Calculated properties

1. tetragonal GeH2O4Sr (I-42d, No. 122): r²SCAN (remark: has imaginary modes) minimum phonon frequency (negative if imaginary) -832 cm⁻¹, highest lattice vibrational frequency 1422 cm⁻¹, highest long-wavelength LO phonon frequency ωLO 1418 cm⁻¹
2. monoclinic K3O4Sb (P2/c, No. 13): r²SCAN distance between the nearest antimony and oxygen atoms 1.95 Å, distance between the nearest potassium and oxygen atoms 2.51 Å